DFT results

compound & case & method & remark & closest nonbonded contact between adsorbate H and surface Ru [Å] & largest change in d(C–H) from the free to the adsorbed molecule [Å] & largest adsorption-induced change in C-C bond length [Å] \\
\hline
NEt3 adsorbed on Ru(0001), with a full layer of H in fcc hollows & molecularly adsorbed at 0.99 per nm² & r²SCAN+rVV10 & at best metastable, as a reacted form is lower in r2SCAN+rVV10 & 2.87 & -0.013 & 0.010 \\